Simulation summary

- Nb$_{4}$VMo intermetallic in P-3m1, #164: DFT-r2SCAN unit-cell parameter a 4.522 Å, length of lattice vector c 5.690 Å, volumetric mass density 8.546 g cm⁻³, average nearest-neighbor distance 2.771 Å
- ordered Mg$_{0.5}$Zn$_{0.5}$O in R3m, #160, -4.5% [11-20] uniaxial strain: DFT-PBEsol (remark: without LO-TO splitting) highest-frequency Γ mode without LO–TO splitting 558 cm^-1
- Y2AlGaO4S2 in I4mm: rev-vdW-DF2 formation enthalpy -2.75 eV/atom
- ordered YCo$_{2}$Al$_{0.5}$Ga$_{1.5}$ in Amm2, #38: HSEsol calculated band gap E$_{g}$ 0.00 eV
- rubidium magnesium phosphide (RbMg$_{4}$P$_{3}$) in P4/mmm, #123: PET-OMat-S (machine-learned potential) compression modulus 32 GPa
- hafnium niobium nitride (HfNbN$_{2}$) in P-3m1, #164: DFT-PBEsol single-crystal elastic constant C33 580.0 GPa, single-crystal elastic constant C44 145.5 GPa, Poisson's ratio (Hill) 0.264, longitudinal sound velocity v$_{l}$ (polycrystalline) 6.857 km s⁻¹, polycrystalline transverse sound velocity 3.882 km s⁻¹, θ$_{D}$^el 579.6 K
- Br1 Ca2 H3 in P-3m1, #164: DD-RSH-CAM calculated band gap E$_{g}$ 3.41 eV
- Ga2AlPSb2 in Imm2: PET-OMat-S (machine-learned potential) min. optical phonon freq. at Γ (imag. as negative) 56.80 cm^-1